tungsten molybdenum oxide (W2MoO9) (space group Cmmm, #65), +3% biaxial strain in the (100) plane, other dimensions held | GGA-PBEsol | ⟨dNN⟩: 1.925 angstrom | shortest bond length from O to its first coordination sphere: 1.899 angstrom | longest O bond length in the first coordination shell: 1.953 angstrom
Sc2BaSi2O8 (space group P-3, #147), on the lattice of BaAl2Si2O8 | GGA-PBEsol | ⟨dNN⟩: 1.728 angstrom | mean bond length between the Sc site and its 4 nearest neighbours: 1.927 angstrom
barium ruthenium niobium oxide (Ba2RuNbO6) (space group P4/mmm, #123), +3% biaxial strain in the (110) plane, other dimensions held | GGA-PBEsol | ⟨dNN⟩: 2.188 angstrom | shortest bond length from O to its first coordination sphere: 1.997 angstrom | longest O bond length in the first coordination shell: 2.129 angstrom
ordered Sc0.5In0.5N (space group Pmn21, #31), +2.4% uniaxial strain along [001], other dimensions held | r²SCAN | ⟨dNN⟩: 2.129 angstrom | shortest bond length from N to its first coordination sphere: 2.110 angstrom | longest N bond length in the first coordination shell: 2.196 angstrom
AlB3N4 (space group P-4m2, #115), +3% biaxial strain in the (110) plane, other dimensions held | r²SCAN | ⟨dNN⟩: 1.659 angstrom | shortest bond length from Al to its first coordination sphere: 1.850 angstrom | longest Al bond length in the first coordination shell: 1.850 angstrom
yttrium lutetium oxide (YLuO3) (space group R3c, #161), +1.5% uniaxial strain along [11-20], other dimensions held | GGA-PBEsol | ⟨dNN⟩: 2.195 angstrom | shortest bond length from Lu to its first coordination sphere: 2.183 angstrom | longest Lu bond length in the first coordination shell: 2.301 angstrom
intermetallic Fe2Co3Ni3 (space group Pmc21, #26), +5.4% shear strain between [001] and [010] | GGA-PBEsol | ⟨dNN⟩: 2.427 angstrom | shortest bond length from Co to its first coordination sphere: 2.411 angstrom | longest Co bond length in the first coordination shell: 2.513 angstrom
HfReS2Se2, sheet, on the lattice of MoReS2Se2 | GGA-PBEsol | ⟨dNN⟩: 2.436 angstrom | distance between the outermost atomic planes: 3.480 angstrom | mean bond length between the Hf site and its 6 nearest neighbours: 2.537 angstrom
scandium lead niobium oxide (ScPb2NbO6) (space group Pmm2, #25), +1.5% uniaxial strain along [010], other dimensions held | r²SCAN | ⟨dNN⟩: 2.045 angstrom | shortest bond length from O to its first coordination sphere: 1.812 angstrom | longest O bond length in the first coordination shell: 2.283 angstrom
PtSnS (space group P213), +3.38% shear strain between [110] and [001] | GGA-PBEsol | ⟨dNN⟩: 2.485 angstrom | shortest bond length from S to its first coordination sphere: 2.444 angstrom | longest S bond length in the first coordination shell: 2.554 angstrom
ordered GeS0.5Se0.5 (space group Pmm2, #25), on the lattice of Sn2SSe | GGA-PBEsol | ⟨dNN⟩: 2.624 angstrom | mean bond length between the Ge site and its 6 nearest neighbours: 2.959 angstrom
tellurium (Te) (space group Pm-3m, #221), +4.5% shear strain between [110] and [001] | GGA-PBEsol | ⟨dNN⟩: 3.152 angstrom | shortest bond length from Te to its first coordination sphere: 3.152 angstrom | longest Te bond length in the first coordination shell: 3.153 angstrom
SnPbSi6 (space group R3m), on the lattice of SnGeSi6 | GGA-PBE | ⟨dNN⟩: 2.403 angstrom | mean bond length between the Pb site and its 4 nearest neighbours: 2.597 angstrom
lead titanium tin oxide (Pb2TiSnO6) (space group P4/mmm, #123), on the lattice of Ca2TiSnO6 | GGA-PBEsol | ⟨dNN⟩: 2.100 angstrom | mean bond length between the Pb site and its 12 nearest neighbours: 2.785 angstrom
phenacite-type germanium(IV) nitride, +3.6% uniaxial strain along [1-100], other dimensions held | GGA-PBEsol | ⟨dNN⟩: 1.854 angstrom | shortest bond length from Ge to its first coordination sphere: 1.850 angstrom | longest Ge bond length in the first coordination shell: 1.882 angstrom
titanium tantalum silicide (TiTa2Si6) (space group C222, #21), +1.6% uniaxial strain along [100], other dimensions held | GGA-PBEsol | ⟨dNN⟩: 2.561 angstrom | shortest bond length from Ta to its first coordination sphere: 2.608 angstrom | longest Ta bond length in the first coordination shell: 2.801 angstrom
calcium tantalum telluride (CaTaTe3) (space group P63/mmc, #194), on the lattice of SrTaTe3 | GGA-PBEsol | ⟨dNN⟩: 2.966 angstrom | mean bond length between the Ca site and its 12 nearest neighbours: 3.713 angstrom
L12 Pt3Lu, on the lattice of NdPt3 | GGA-PBEsol | ⟨dNN⟩: 2.902 angstrom | mean bond length between the Lu site and its 12 nearest neighbours: 2.902 angstrom
Sn3Ge3N8 (space group P-6), +2% uniaxial strain along [1-100], other dimensions held | GGA-PBEsol | ⟨dNN⟩: 1.903 angstrom | shortest bond length from Ge to its first coordination sphere: 1.839 angstrom | longest Ge bond length in the first coordination shell: 1.898 angstrom
calcium hafnium niobium oxide (Ca2HfNbO6) (space group P4/mmm, #123), on the lattice of Sr2HfNbO6 | GGA-PBEsol | ⟨dNN⟩: 2.186 angstrom | mean bond length between the Ca site and its 12 nearest neighbours: 2.869 angstrom
lutetium indium oxide (LuInO3) (space group C2/m, #12), on the lattice of LuGaO3 | GGA-PBE | ⟨dNN⟩: 2.063 angstrom | mean bond length between the In site and its 4 nearest neighbours: 2.113 angstrom
lanthanum manganese tin oxide (La2MnSnO6) (space group C2/m, #12), +2% uniaxial strain along [100], other dimensions held | GGA-PBEsol | ⟨dNN⟩: 2.139 angstrom | shortest bond length from Sn to its first coordination sphere: 2.079 angstrom | longest Sn bond length in the first coordination shell: 2.091 angstrom
ScPtSb (space group F-43m), on the lattice of YPtSb | GGA-PBEsol | ⟨dNN⟩: 2.828 angstrom | mean bond length between the Sc site and its 4 nearest neighbours: 2.828 angstrom
MnP-type nickel monosilicide, +1.5% shear strain between [010] and [100] | GGA-PBEsol | ⟨dNN⟩: 2.264 angstrom | shortest bond length from Si to its first coordination sphere: 2.264 angstrom | longest Si bond length in the first coordination shell: 2.677 angstrom
NiCo2As2Cl2 (space group Cm), +2.25% shear strain between [010] and [001] | GGA-PBEsol | ⟨dNN⟩: 2.208 angstrom | shortest bond length from As to its first coordination sphere: 2.166 angstrom | longest As bond length in the first coordination shell: 2.458 angstrom
intermetallic AlWMo2 (space group P2/m, #10), +1.6% biaxial strain in the (100) plane, other dimensions held | r²SCAN | ⟨dNN⟩: 2.685 angstrom | shortest bond length from W to its first coordination sphere: 2.712 angstrom | longest W bond length in the first coordination shell: 2.765 angstrom
VLuN2F2 (space group P-4m2, #115) | GGA-PBE (remark: doubtful) | ⟨dNN⟩: 1.977 angstrom
intermetallic NiTi2 (space group Fm-3m, #225), on the lattice of NiCu2 | GGA-PBEsol | ⟨dNN⟩: 2.329 angstrom | mean bond length between the Ti site and its 4 nearest neighbours: 2.329 angstrom
zirconium molybdenum nitride (ZrMoN2) (space group P4/mmm, #123), on the lattice of ZrTiN2 | GGA-PBEsol | ⟨dNN⟩: 2.198 angstrom | mean bond length between the Mo site and its 6 nearest neighbours: 2.201 angstrom
CdCl2 (space group R-3m), +1.5% uniaxial strain along [1-100], other dimensions held | PBE+D3(BJ) | ⟨dNN⟩: 2.656 angstrom | shortest bond length from Cd to its first coordination sphere: 2.656 angstrom | longest Cd bond length in the first coordination shell: 2.673 angstrom
AuSn (space group P63/mmc), on the lattice of PtSn | GGA-PBEsol | ⟨dNN⟩: 2.731 angstrom | mean bond length between the Au site and its 8 nearest neighbours: 2.737 angstrom
ordered GaTe0.25Se0.5S0.25 (space group P3m1, #156) | PBE+D3(BJ) | ⟨dNN⟩: 2.465 angstrom | unit-cell edge length a: 3.809 angstrom | length of lattice vector c: 15.95 angstrom | mean bond length between the Ga site and its 4 nearest neighbours: 2.485 angstrom